Relaxed structures from a DFT study of one triplet O2 molecule in amorphous Al2O3

They can include metastable forms, forms that only their symmetry keeps from distorting, and reference structures, such as a clean host or a free molecule. Many lattices were held, and may come from another functional. Learned potentials proposed many of the starting structures, and made any amorphous part.

A cell of the film with one added O2 (44 Al and 68 O atoms, net moment 2 μB), relaxed in r2SCAN+rVV10:
112
Lattice="10.4533 0.2593 -0.0187 0.2616 10.7563 0.1645 -0.0175 0.165 10.5289" pbc="T T T"
O 3.7 7.741 0.117
O 4.899 10.217 0.174
Al 1.944 8.16 0.353
O 1.692 9.919 0.388
O 0.404 1.45 0.502
O 4.851 4.009 0.503
Al 0.273 5.633 0.725
O 6.369 7.199 0.727
Al 2.056 0.773 1.018
O 0.555 3.968 1.009
Al 7.408 5.781 0.962
Al 8.371 9.601 1.167
O 1.492 6.748 1.357
Al 6.919 1.837 1.495
O 2.794 2.49 1.513
O 9.093 6.199 1.454
Al 4.779 7.436 1.527
O 9.468 10.949 1.47
O 7.06 10.812 1.939
O 8.344 2.781 2.157
Al 9.699 1.607 2.253
Al 1.505 3.326 2.329
Al 5.021 4.341 2.293
O 4.083 6.036 2.345
O 6.744 4.94 2.363
O 5.638 2.498 2.51
O 4.826 8.843 2.623
O 8.585 8.615 2.692
O 2.216 10.831 2.817
Al 9.315 6.987 3.038
O 0.55 2.139 3.145
Al 2.338 6.326 3.131
Al 5.962 10.133 3.111
Al 7.923 4.057 3.417
O 1.927 4.576 3.403
O 4.399 0.339 3.518
Al 3.383 9.716 3.606
O 0.466 6.743 3.69
O 2.477 8.138 3.666
O 9.186 0.72 3.753
Al 4.644 2.088 4.01
O 4.59 4.045 4.031
Al 8.709 9.904 3.982
O 8.593 5.719 4.056
Al 1.609 1.052 4.264
O 2.881 2.277 4.491
O 7.029 10.049 4.495
Al 0.968 8.075 4.691
O 8.233 3.065 4.852
Al 2.7 3.996 5.011
O 3.097 5.786 5.101
O 9.834 9.049 5.054
O 2.659 10.266 5.208
Al 9.111 1.529 5.371
Al 4.936 5.206 5.417
O 5.624 1.81 5.522
O 0.439 1.398 5.613
O 6.677 4.942 5.604
Al 7.986 6.136 5.677
O 5.012 6.967 5.984
O 7.649 7.781 5.997
Al 6.596 10.978 6.14
O 1.552 7.647 6.254
O 8.455 10.921 6.288
Al 3.222 6.987 6.402
O 5.265 9.769 6.374
Al 7.785 3.767 6.485
O 4.178 3.911 6.506
O 1.652 3.83 6.601
Al 8.787 9.126 6.618
Al 3.559 10.24 6.757
Al 0.443 2.562 6.929
Al 6.023 8.196 6.851
O 9.083 2.577 7.057
O 8.696 5.288 7.074
O 3.586 1.168 7.285
Al 5.047 2.301 7.252
O 3.392 8.493 7.523
Al 1.433 8.71 7.69
O 6.252 0.954 7.783
O 10.078 8.872 7.757
O 7.371 9.245 7.825
O 1.959 10.363 7.848
Al 2.985 4.274 7.902
O 6.863 3.404 7.963
O 3.274 6.024 7.991
Al 2.325 0.99 8.509
O 0.901 2.002 8.506
O 5.564 7.581 8.554
Al 8.276 2.448 8.83
O 4.492 3.217 8.82
Al 8.773 5.451 8.907
Al 3.827 7.439 8.92
Al 7.559 10.665 8.863
O 8.836 0.746 9.134
O 8.315 7.221 9.154
O 9.379 3.763 9.34
O 1.465 7.898 9.26
Al 9.985 7.939 9.267
O 2.173 3.933 9.503
O 10.358 6.168 9.541
O 4.774 10.121 9.51
Al 6.037 3.793 9.648
Al 6.879 8.073 9.58
Al 0.569 3.134 9.962
O 7.247 5.096 9.967
O 3 1.351 10.075
O 6.968 2.363 10.281
O 7.27 9.647 10.291
Al 3.491 3.096 10.419
Al 10.409 10.926 10.523
O 9.803 9.125 10.601

A cell of the film with one added O2 (44 Al and 68 O atoms, net moment 2 μB), relaxed in r2SCAN+rVV10:
112
Lattice="10.4533 0.2593 -0.0187 0.2616 10.7563 0.1645 -0.0175 0.165 10.5289" pbc="T T T"
Al 1.927 8.187 0.334
O 1.637 9.926 0.373
O 0.429 1.455 0.496
O 4.872 3.962 0.482
Al 0.259 5.639 0.714
O 6.353 7.186 0.747
Al 2.07 0.74 1.002
O 0.582 3.984 1
Al 7.405 5.772 0.956
Al 8.332 9.651 1.158
O 9.158 0.26 1.256
O 1.465 6.778 1.333
Al 6.938 1.849 1.493
O 2.792 2.455 1.483
O 9.086 6.203 1.454
Al 4.736 7.469 1.472
O 7.046 10.838 1.944
Al 9.714 1.617 2.244
O 8.358 2.791 2.163
O 4.004 6.017 2.202
Al 1.529 3.325 2.317
Al 5.026 4.319 2.264
O 6.757 4.9 2.341
O 5.631 2.485 2.499
O 4.743 8.934 2.498
O 8.663 8.666 2.664
O 2.183 10.828 2.808
Al 9.321 7.008 3.029
O 0.556 2.159 3.143
Al 2.303 6.337 3.068
Al 5.925 10.163 3.077
Al 7.946 4.06 3.421
O 1.944 4.585 3.391
O 4.371 0.345 3.534
Al 3.356 9.722 3.579
O 9.216 0.713 3.739
O 0.476 6.742 3.674
O 6.641 7.45 3.704
O 2.486 8.125 3.659
O 5.628 6.756 3.833
Al 4.64 2.094 3.999
O 4.603 4.059 4.016
Al 8.71 9.913 3.992
O 8.633 5.715 4.065
Al 1.607 1.057 4.253
O 2.879 2.289 4.476
O 7.008 10.045 4.461
Al 0.972 8.066 4.694
O 8.248 3.057 4.853
Al 2.715 4.008 5.004
O 3.143 5.785 5.115
O 9.823 9.024 5.059
O 2.641 10.252 5.194
Al 9.127 1.526 5.361
Al 4.967 5.198 5.439
O 5.613 1.801 5.503
O 0.453 1.384 5.61
O 6.713 4.935 5.61
Al 8.024 6.135 5.696
O 7.657 7.767 6.075
Al 6.58 10.966 6.115
O 5.021 6.908 6.171
O 8.441 10.917 6.242
O 1.546 7.618 6.258
Al 3.213 6.952 6.443
O 5.26 9.738 6.363
Al 7.82 3.761 6.489
O 4.197 3.896 6.508
O 1.675 3.812 6.612
Al 8.777 9.139 6.634
Al 3.546 10.218 6.74
Al 0.484 2.525 6.945
Al 6.034 8.199 6.925
O 9.119 2.568 7.056
O 8.727 5.284 7.084
Al 5.025 2.271 7.227
O 3.575 1.136 7.277
O 3.369 8.483 7.529
Al 1.416 8.696 7.686
O 6.212 0.947 7.754
O 10.069 8.867 7.751
O 1.95 10.346 7.841
Al 3.007 4.248 7.914
O 7.375 9.273 7.856
O 6.908 3.398 7.968
O 3.251 6.006 8.044
Al 2.358 0.93 8.544
O 0.937 1.959 8.529
O 5.542 7.652 8.62
Al 8.307 2.454 8.824
O 4.515 3.177 8.803
Al 8.771 5.452 8.911
Al 3.815 7.45 8.924
Al 7.482 10.697 8.899
O 8.804 0.741 9.104
O 8.284 7.228 9.182
O 9.408 3.763 9.341
O 1.423 7.903 9.264
Al 9.952 7.955 9.268
O 2.215 3.859 9.511
O 10.342 6.181 9.534
Al 6.059 3.769 9.63
Al 6.862 8.1 9.636
Al 0.593 3.128 9.967
O 7.252 5.085 9.962
O 3.135 1.2 10.098
O 6.993 2.351 10.275
O 7.129 9.702 10.329
Al 3.541 3.011 10.408
Al 10.373 10.948 10.494
O 3.666 8.01 10.609
O 9.718 9.167 10.567

A cell of the film with one added O2 (44 Al and 68 O atoms, net moment 2 μB), relaxed in r2SCAN+rVV10:
112
Lattice="10.6139 0.2019 -0.0812 0.2051 10.4397 0.0817 -0.0817 0.0798 10.5084" pbc="T T T"
Al 2.468 0.069 -0.002
O 9.021 1.119 0.115
O 5.683 1.921 0.205
O 2.786 5.997 0.189
Al 6.55 8.228 0.22
O 0.446 4.677 0.384
O 4.851 7.878 0.416
Al 10.624 1.823 0.614
Al 4.88 3.444 0.571
O 6.73 9.98 0.728
O 0.973 10.431 0.731
O 8.468 5.175 0.777
Al 1.113 6.325 0.758
Al 8.928 7.168 0.791
O 5.471 5.147 0.895
O 1.705 2.315 0.97
Al 0.39 8.835 1.03
Al 5.049 0.533 1.108
Al 4.194 6.445 1.146
Al 8.374 10.472 1.222
O 9.301 8.989 1.338
O 3.39 0.086 1.567
O 9.773 2.971 1.678
O 7.302 7.356 1.725
O 1.633 7.852 1.738
Al 7.002 5.133 1.824
O 10.246 6.538 1.869
Al 10.276 4.723 2.046
O 4.136 3.269 2.229
O 6.865 3.371 2.438
Al 2.401 2.897 2.469
O 8.141 0.906 2.639
O 5.283 0.907 2.909
Al 8.5 2.737 2.882
O 3.786 6.63 2.877
O 1.227 4.113 2.961
Al 3.584 0.177 3.345
O 0.229 0.632 3.343
Al 5.448 2.651 3.278
Al 2.313 7.624 3.275
O 0.323 9.849 3.369
O 9.239 4.421 3.534
O 6.892 5.7 3.524
Al 7.252 7.508 3.518
O 2.619 1.644 3.733
O 2.871 9.173 3.938
O 5.641 8.054 4.066
O 1.521 6.395 4.234
O 7.774 9.157 4.278
Al 7.956 0.506 4.356
Al 4.473 6.826 4.509
O 8.341 2.235 4.592
Al 8.224 5.28 4.646
Al 1.157 4.607 4.683
O 8.584 6.969 4.773
O 5.326 2.793 5.056
O 2.692 3.89 5.149
O 4.665 10.312 5.229
Al 2.049 2.066 5.407
O 0.424 2.834 5.423
Al 6.146 9.17 5.384
O 4.996 5.534 5.508
Al 9.134 8.475 5.472
O 9.462 10.403 5.585
O 3.213 7.544 5.747
O 0.317 8.308 5.677
O 1.662 0.263 5.804
O 6.774 0.385 5.842
Al 3.206 9.391 5.847
Al 9.371 2.868 5.855
Al 1.438 6.965 5.934
Al 4.195 3.948 6.016
Al 5.165 1.321 6.086
O 0.468 5.407 6.136
O 8.377 4.369 6.179
Al 0.431 9.947 6.422
O 3.421 1.996 6.571
O 5.895 7.958 6.641
O 8.365 8.736 7.087
O 9.138 1.799 7.228
Al 5.143 6.283 7.193
Al 8.459 10.584 7.183
O 4.361 4.63 7.638
O 3.574 9.636 7.591
O 5.248 1.244 7.841
O 1.287 7.057 7.794
Al 8.004 4.833 7.856
Al 0.491 5.46 7.868
O 6.826 6.084 7.871
O 10.729 9.913 8.009
Al 3.482 0.926 8.093
Al 7.163 7.875 8.096
O 1.709 4.457 8.548
O 9.542 5.459 8.513
O 4.095 6.883 8.542
O 7.605 0.563 8.674
Al 0.988 8.422 8.863
Al 8.778 1.946 9.001
Al 3.304 5.25 9.017
O 6.006 8.971 8.982
O 8.003 3.568 9.088
Al 4.113 8.62 9.149
Al 5.94 0.413 9.23
O 2.182 1.431 9.159
O 10.413 2.854 9.551
Al 1.748 3.099 9.771
O 7.876 7.652 9.823
O 2.402 8.969 9.764
O 4.398 10.514 9.896
O 3.482 3.731 10.008
Al 9.438 4.402 10.013
O 0.114 7.639 10.221

A cell of the film with one added O2 (44 Al and 68 O atoms, net moment 2 μB), relaxed in r2SCAN+rVV10:
112
Lattice="10.6139 0.2019 -0.0812 0.2051 10.4397 0.0817 -0.0817 0.0798 10.5084" pbc="T T T"
Al 2.674 0.405 0.009
O 9.345 0.875 0.033
O 2.832 6.101 0.129
Al 6.625 8.22 0.248
O 5.548 1.722 0.28
O 0.608 4.608 0.382
O 4.911 7.872 0.404
Al 4.923 3.389 0.625
O 8.581 5.181 0.744
Al 1.157 6.34 0.706
Al 9.084 7.192 0.714
Al 0.111 1.561 0.86
O 1.887 2.146 0.949
O 6.834 9.938 0.881
O 5.484 5.129 0.957
Al 0.588 8.972 0.971
Al 4.227 6.455 1.148
Al 8.568 10.395 1.235
O 9.473 8.924 1.313
O 3.554 0.141 1.631
Al 5.31 0.511 1.599
O 9.832 3.007 1.628
O 7.376 7.292 1.705
O 1.712 7.833 1.678
O 0.755 0.074 1.796
Al 7.091 5.19 1.77
O 10.352 6.505 1.829
Al 10.355 4.736 2.03
O 4.267 3.11 2.323
O 6.981 3.4 2.328
Al 2.495 2.918 2.499
O 8.48 0.91 2.593
Al 8.591 2.74 2.854
O 1.298 4.11 2.906
O 3.73 6.567 2.873
Al 2.433 10.493 2.904
O 5.948 0.985 3.189
Al 2.207 7.487 3.263
Al 5.676 2.732 3.403
O 6.956 5.648 3.51
Al 7.239 7.479 3.503
O 2.324 1.588 3.646
O 9.373 4.432 3.565
O 2.531 9.106 3.923
O 5.619 7.973 4.069
Al 7.703 0.561 4.199
O 1.387 6.322 4.225
O 7.684 9.162 4.201
O 8.16 2.312 4.54
Al 4.435 6.777 4.489
Al 8.297 5.298 4.638
Al 1.071 4.55 4.679
O 8.587 7 4.739
O 5.31 2.81 5.138
O 2.65 3.818 5.054
Al 1.98 2.035 5.363
O 0.357 2.823 5.38
Al 9.064 8.562 5.374
Al 6.081 9.132 5.392
O 4.624 10.177 5.388
O 9.354 10.46 5.447
O 5.005 5.494 5.47
O 0.249 8.337 5.603
O 3.158 7.507 5.651
O 1.586 0.265 5.784
O 6.731 0.377 5.848
Al 9.291 2.841 5.794
Al 3.105 9.364 5.766
Al 1.361 6.986 5.903
Al 5.099 1.243 6.047
Al 4.121 3.943 5.973
O 8.431 4.397 6.178
O 0.509 5.395 6.196
Al 0.302 9.991 6.296
O 3.363 1.939 6.511
O 5.863 7.919 6.68
O 8.306 8.75 7.016
O 9.127 1.801 7.182
Al 5.148 6.26 7.158
Al 8.391 10.609 7.158
O 4.128 4.735 7.542
O 3.272 9.472 7.641
O 5.132 1.064 7.821
O 1.244 7.215 7.782
Al 8.103 4.82 7.878
Al 0.516 5.578 7.914
O 6.852 6.032 7.867
O 10.497 9.986 7.884
Al 3.366 0.808 7.984
O 6.063 3.308 8.031
Al 7.196 7.847 8.08
O 1.709 4.556 8.595
O 9.593 5.502 8.568
O 4.161 6.901 8.555
O 7.56 0.665 8.707
Al 0.798 8.59 8.84
Al 8.958 1.865 8.987
Al 3.293 5.314 9.042
Al 4.303 8.614 9.036
O 6.099 9.003 9.001
O 2.307 1.603 9.109
O 8.251 3.52 9.112
O 5.867 3.78 9.146
Al 5.868 0.452 9.311
O 10.558 2.785 9.625
Al 1.747 3.199 9.798
O 7.922 7.653 9.803
O 4.246 10.312 9.759
Al 9.569 4.361 10.03
O 3.483 3.822 10.124
O 1.605 9.613 10.119
O 0.103 7.566 10.169

A cell of the film with one added O2 (44 Al and 68 O atoms, net moment 2 μB), relaxed in r2SCAN+rVV10:
112
Lattice="10.6139 0.2019 -0.0812 0.2051 10.4397 0.0817 -0.0817 0.0798 10.5084" pbc="T T T"
O 9.309 0.899 0.027
O 2.846 5.998 0.137
O 5.6 1.718 0.248
Al 6.667 8.239 0.207
O 0.538 4.633 0.414
O 4.949 7.872 0.355
Al 4.956 3.363 0.645
Al 9.148 7.197 0.701
Al 0.079 1.6 0.828
O 8.557 5.213 0.768
Al 1.206 6.265 0.845
O 5.514 5.115 0.85
O 6.872 9.919 0.901
O 1.797 2.298 1.012
Al 4.262 6.445 1.07
Al 0.698 8.83 1.068
O 9.549 8.944 1.325
Al 8.609 10.391 1.261
O 0.885 0.081 1.571
O 3.574 0.143 1.589
Al 5.343 0.503 1.565
O 9.764 3.065 1.581
O 7.422 7.278 1.655
Al 7.059 5.263 1.771
O 10.322 6.53 1.938
O 1.828 7.712 1.852
Al 10.276 4.774 2.058
O 4.241 3.132 2.328
O 6.904 3.481 2.348
O 8.507 1.019 2.539
Al 2.45 3.012 2.521
Al 2.224 0.15 2.762
Al 8.523 2.807 2.834
O 3.97 6.52 2.815
O 1.233 4.197 2.96
O 5.966 0.996 3.148
Al 5.644 2.724 3.4
Al 7.51 7.657 3.405
O 9.181 4.471 3.525
Al 2.518 7.514 3.49
O 2.275 1.647 3.636
O 6.79 5.806 3.557
O 8.169 9.247 3.854
O 2.288 9.276 3.917
O 5.957 8.171 4.035
Al 7.732 0.566 4.126
Al 5.011 6.675 4.247
O 1.493 6.386 4.403
O 8.096 2.321 4.522
Al 1.113 4.587 4.723
Al 8.186 5.342 4.683
O 8.635 7.023 4.754
O 3.716 7.808 4.991
O 5.312 2.827 5.132
O 2.671 3.805 5.056
Al 9.076 8.673 5.301
O 4.548 10.329 5.319
Al 1.96 2.066 5.376
O 0.32 2.84 5.356
O 5.042 5.503 5.545
Al 5.846 9.136 5.507
O 9.349 10.577 5.521
O 0.232 8.474 5.605
Al 3.06 9.454 5.62
O 6.682 0.265 5.762
Al 9.239 2.858 5.769
O 1.568 0.346 5.877
Al 5.095 1.297 6.045
Al 4.149 3.94 6.021
Al 0.883 6.937 5.97
O 8.286 4.373 6.185
O 0.235 5.289 6.183
Al 0.282 10.088 6.399
O 3.338 2.005 6.555
O 2.693 5.729 6.685
O 2.781 7.016 6.668
O 5.852 7.891 6.741
O 8.31 8.768 6.952
Al 8.352 10.627 7.128
O 9.066 1.87 7.202
Al 5.269 6.189 7.223
O 3.349 9.433 7.525
O 4.473 4.528 7.698
O 5.14 1.139 7.805
O 0.727 7.128 7.814
Al 8.014 4.706 7.932
Al 0.433 5.381 7.949
O 6.921 6.05 7.922
Al 3.356 0.796 7.977
O 10.461 10.015 7.972
Al 7.265 7.865 8.074
O 1.748 4.463 8.596
O 9.531 5.299 8.604
O 4.222 6.8 8.6
O 7.542 0.628 8.675
Al 0.6 8.497 8.914
Al 8.871 1.862 9
Al 4.343 8.568 8.963
O 6.132 9.008 8.976
Al 3.378 5.179 9.072
O 2.228 1.473 9.172
O 8.017 3.451 9.209
Al 5.862 0.489 9.279
O 10.496 2.8 9.602
O 4.251 10.277 9.689
Al 1.752 3.126 9.827
O 8.001 7.712 9.779
O 3.535 3.696 10.098
Al 9.476 4.29 10.119
O 1.688 9.336 10.092
O 0.102 7.47 10.313
Al 2.557 0.267 10.488

A cell of the film with one added O2 (44 Al and 68 O atoms, net moment 2 μB), relaxed in r2SCAN+rVV10:
112
Lattice="10.3617 -0.0377 0.2703 -0.0327 10.7038 -0.0019 0.276 0.0016 10.5799" pbc="T T T"
Al 4.897 2.117 0.482
Al 5.346 5.022 0.503
O 2.325 10.072 0.536
O 5.179 0.332 0.642
O 3.974 3.865 0.656
O 9.827 9.763 0.728
Al 1.881 7.459 0.792
Al 7.87 6.026 0.893
O 9.505 5.288 0.996
Al 4.555 7.958 0.986
O 6.772 4.608 1.55
O 1.947 5.839 1.523
O 4.956 6.364 1.58
O 7.496 0.479 1.715
O 10.099 1.329 1.838
Al 2.264 4.051 1.756
O 0.363 7.7 1.771
O 2.41 2.104 2.148
Al 0.216 5.872 2.111
O 5.391 2.381 2.236
O 2.98 8.293 2.202
Al 2.715 10.085 2.177
Al 5.935 10.487 2.239
O 7.609 7.086 2.298
O 5.488 8.717 2.383
Al 10.14 9.274 2.439
Al 8.557 1.339 2.701
O 0.602 4.179 2.723
Al 0.949 1.409 2.801
O 4.094 0.239 2.925
Al 6.639 3.483 2.867
O 1.129 10.328 2.929
Al 5.937 6.965 3.008
O 8.326 3.037 3.139
Al 3.865 2.218 3.166
O 3.401 4.028 3.294
O 8.958 8.925 3.696
Al 3.173 7.871 3.929
O 9.711 6.105 3.993
Al 8.284 7.286 3.992
O 6.331 10.644 4.044
O 4.519 6.76 4.122
Al 9.759 3.558 4.15
O 8.911 0.658 4.27
O 0.423 2.153 4.317
O 7.014 6.008 4.329
Al 3.465 5.34 4.41
O 2.11 6.539 4.463
O 6.072 3.577 4.569
Al 4.686 10.669 4.65
O 3.253 9.398 4.807
Al 7.866 9.964 4.782
O 4.14 1.724 4.861
Al 0.482 6.293 5.094
O 7.098 8.366 5.238
Al 7.125 4.717 5.462
O 8.734 3.938 5.626
Al 9.95 0.886 5.759
Al 4.824 3.087 5.759
O 3.824 4.584 5.959
O 0.821 10.414 5.99
O 0.631 4.833 6.079
O 10.271 7.638 6.135
Al 2.543 10.012 6.319
O 5.099 10.079 6.343
O 8.532 10.521 6.467
Al 6 8.466 6.643
O 8.241 6.389 6.755
O 6.175 4.794 6.936
Al 0.315 8.939 6.893
O 2.983 0.821 7.13
O 10.367 2.067 7.15
O 5.328 2.315 7.251
Al 9.528 3.675 7.27
O 4.873 7.295 7.281
Al 4.487 5.589 7.39
O 2.073 8.736 7.435
Al 4.869 0.619 7.629
Al 1.54 4.808 7.582
Al 1.544 1.746 7.706
O 8.546 6.201 7.937
O 2.332 3.298 8.037
O 2.711 6.031 7.953
O 7.155 8.576 8.028
O 7.997 3.202 8.112
Al 8.138 10.152 8.159
Al 6.194 3.562 8.281
O 6.493 0.3 8.501
O 9.695 9.136 8.552
O 10.378 4.486 8.746
Al 2.716 7.644 8.711
O 4.669 4.492 8.848
O 4.109 10.16 8.886
O 1.243 0.905 9.265
Al 7.133 7.509 9.448
O 8.74 0.543 9.466
Al 8.055 2.158 9.555
Al 3.277 3.548 9.609
Al 2.875 0.357 9.774
O 3.822 1.856 9.844
O 1.238 7.645 9.77
Al 5.639 10.116 9.772
O 6.434 2.781 9.979
O 6.798 5.861 10.016
Al 10.052 8.434 10.143
O 8.651 7.424 10.34
O 3.62 7.559 10.281
O 6.033 8.541 10.36
O 9.466 2.608 10.494
Al 10.45 4.046 10.488
O 1.786 3.783 10.609
Al 10.107 0.792 10.664

A cell of the film with one added O2 (44 Al and 68 O atoms, net moment 2 μB), relaxed in r2SCAN+rVV10:
112
Lattice="10.3617 -0.0377 0.2703 -0.0327 10.7038 -0.0019 0.276 0.0016 10.5799" pbc="T T T"
Al 4.701 2.231 0.506
O 2.42 10.003 0.495
O 5.353 0.543 0.608
O 3.908 3.948 0.641
Al 5.426 4.932 0.553
Al 1.816 7.484 0.679
O 9.932 9.846 0.744
Al 4.385 7.73 0.793
O 9.494 5.353 0.916
Al 7.844 6.058 0.974
O 7.559 9.755 0.951
O 1.906 5.892 1.412
O 5.033 6.358 1.583
Al 2.226 4.137 1.671
O 6.801 4.558 1.656
O 0.352 7.736 1.701
O 10.156 1.421 1.82
O 6.864 9.524 1.95
O 7.368 1.645 2.007
O 2.473 1.994 2.035
O 3.128 8.213 2.05
Al 0.204 5.905 2.072
Al 2.804 10.001 2.16
O 5.172 2.404 2.308
Al 5.909 0.632 2.366
O 7.502 7.042 2.416
Al 10.206 9.296 2.459
O 0.636 4.239 2.664
Al 1.038 1.385 2.777
O 4.248 0.033 2.88
Al 8.826 1.741 2.893
Al 6.799 3.274 2.853
O 1.205 10.314 2.881
Al 5.879 6.654 3.245
Al 3.683 2.35 3.266
O 3.137 4.026 3.276
O 8.554 3.367 3.46
O 5.236 8.343 3.586
O 9.003 8.944 3.682
Al 3.516 7.707 3.835
O 6.466 0.08 4.041
O 9.731 6.174 3.977
O 4.41 6.177 4.137
Al 8.252 7.33 4.081
O 9.017 0.666 4.231
O 0.522 2.165 4.298
O 2.083 6.757 4.338
Al 10.081 3.803 4.414
Al 4.909 9.918 4.413
O 7.069 6.02 4.543
O 6.181 3.425 4.58
Al 3.031 5.18 4.556
O 3.186 9.263 4.716
O 3.937 1.778 4.847
Al 7.926 10.026 4.789
Al 0.525 6.462 5.023
O 7.319 8.414 5.356
Al 7.212 4.589 5.478
O 1.084 4.792 5.524
Al 9.996 0.882 5.739
Al 4.823 2.983 5.704
O 8.901 4.078 5.88
O 0.762 10.311 5.902
O 3.782 4.435 6.004
Al 2.505 9.946 6.159
O 5.176 9.888 6.258
O 10.133 7.418 6.421
O 8.524 10.636 6.485
Al 6.136 8.361 6.679
O 6.239 4.706 6.944
Al 0.276 8.884 6.911
O 2.963 0.693 7.073
O 10.38 2.016 7.151
O 5.297 2.212 7.225
O 4.981 7.197 7.247
Al 1.59 4.692 7.26
Al 4.526 5.518 7.291
O 2.05 8.706 7.357
Al 4.888 0.48 7.482
Al 9.356 3.462 7.471
Al 1.585 1.665 7.655
O 2.655 5.977 7.761
O 2.285 3.237 7.965
O 7.22 8.546 8.107
O 7.87 3.007 8.223
Al 8.14 10.224 8.191
Al 6.102 3.472 8.266
O 6.493 0.251 8.478
O 10.387 4.528 8.494
Al 2.59 7.534 8.574
O 9.711 9.277 8.58
O 4.612 4.453 8.767
O 4.138 10.197 8.875
O 1.247 0.885 9.237
Al 3.213 3.58 9.517
Al 7.088 7.533 9.529
Al 2.874 0.336 9.743
O 8.648 0.575 9.652
O 1.155 7.652 9.681
Al 7.939 2.188 9.801
Al 5.621 10.18 9.816
O 3.717 1.892 9.863
O 6.326 2.941 10.097
O 6.835 5.866 10.08
O 3.525 7.392 10.099
Al 10.023 8.509 10.15
Al 10.458 4.182 10.33
O 9.518 2.71 10.397
O 8.605 7.525 10.427
O 5.894 8.55 10.426
O 1.752 3.857 10.513
Al 10.172 0.886 10.647

A cell of the film with one added O2 (44 Al and 68 O atoms, net moment 2 μB), relaxed in r2SCAN+rVV10:
112
Lattice="10.3617 -0.0377 0.2703 -0.0327 10.7038 -0.0019 0.276 0.0016 10.5799" pbc="T T T"
O 1.441 3.485 0.206
Al 4.901 2.108 0.468
Al 5.382 4.992 0.494
O 5.18 0.321 0.625
O 2.318 10.098 0.562
O 3.983 3.838 0.665
O 9.803 9.763 0.737
Al 1.969 7.56 0.776
Al 7.914 5.998 0.895
Al 4.662 7.96 0.971
O 9.518 5.224 1.064
O 2.002 5.848 1.544
O 6.789 4.591 1.56
O 4.983 6.351 1.564
O 7.498 0.495 1.706
O 0.4 7.7 1.711
Al 2.237 3.983 1.821
O 10.107 1.311 1.855
Al 0.244 5.891 2.125
O 2.416 2.047 2.233
O 5.409 2.371 2.235
O 3.015 8.304 2.203
Al 2.734 10.097 2.195
Al 5.95 10.488 2.232
O 7.631 7.069 2.291
O 5.537 8.706 2.38
Al 10.142 9.257 2.434
Al 8.563 1.336 2.704
Al 0.935 1.361 2.836
O 0.645 4.227 2.809
O 4.146 0.221 2.91
Al 6.658 3.469 2.878
O 1.135 10.288 2.944
Al 5.952 6.945 3.01
Al 3.895 2.188 3.171
O 8.347 3.032 3.158
O 3.42 4.005 3.317
O 8.973 8.902 3.709
Al 3.168 7.869 3.929
O 9.736 6.148 3.996
Al 8.29 7.274 4.009
O 6.353 10.633 4.037
O 4.514 6.755 4.122
Al 9.771 3.56 4.172
O 8.917 0.631 4.258
O 0.405 2.143 4.331
O 7.019 6.002 4.332
Al 3.449 5.334 4.423
O 2.091 6.553 4.481
O 6.105 3.549 4.597
Al 4.715 10.636 4.644
O 3.26 9.419 4.774
Al 7.866 9.945 4.783
O 4.147 1.679 4.86
Al 0.462 6.264 5.144
O 7.079 8.35 5.245
Al 7.119 4.727 5.479
O 8.742 4.001 5.63
Al 4.817 3.046 5.73
Al 9.924 0.867 5.761
O 3.923 4.578 5.937
O 0.76 10.345 5.894
O 0.65 4.797 6.107
Al 2.483 10.089 6.236
O 10.132 7.487 6.303
O 5.103 10.084 6.345
O 8.489 10.532 6.459
Al 6.018 8.485 6.678
Al 0.331 8.876 6.874
O 6.27 4.951 6.998
O 2.939 0.865 7.117
O 10.356 2.034 7.148
O 5.328 2.337 7.241
Al 9.502 3.643 7.26
O 2.109 8.775 7.319
Al 4.498 5.617 7.373
O 4.81 7.416 7.454
Al 4.846 0.631 7.627
Al 1.527 1.818 7.749
Al 1.454 4.928 7.673
O 2.74 6.161 7.67
O 7.246 8.503 7.994
O 7.955 3.129 8.059
O 2.26 3.392 8.123
Al 8.158 10.134 8.152
Al 6.195 3.598 8.268
O 6.465 0.248 8.476
Al 3.033 7.794 8.518
O 9.744 9.191 8.54
O 10.226 4.407 8.74
O 4.672 4.5 8.83
O 4.069 10.116 8.875
O 1.221 0.914 9.272
Al 7.231 7.487 9.441
O 8.704 0.525 9.473
Al 8.029 2.142 9.537
O 1.395 5.687 9.644
Al 3.239 3.552 9.674
O 1.421 7.916 9.707
Al 2.847 0.355 9.777
O 3.834 1.841 9.803
Al 5.626 10.093 9.762
O 2.644 5.529 9.922
O 6.425 2.8 9.972
O 6.856 5.853 10.022
Al 10.117 8.473 10.112
O 8.783 7.349 10.277
O 3.729 7.675 10.261
O 6.154 8.553 10.352
O 9.405 2.577 10.526
Al 10.447 3.977 10.526
Al 10.078 0.794 10.678
